r2SCAN+rVV10 with HSE06 band edges predicts that RbTbSe₂ (101̄1)/Ag₃AsS₄ (110) (remark: 4f levels left out) has a valence offset (film less substrate) of 0.44 eV and a conduction offset (film less substrate) of 1.39 eV. r2SCAN+rVV10 gives a two-layer ZrSe₃ slab (remark: this method failed a lab check: work of separation) a work of separation of 0.325 J/m².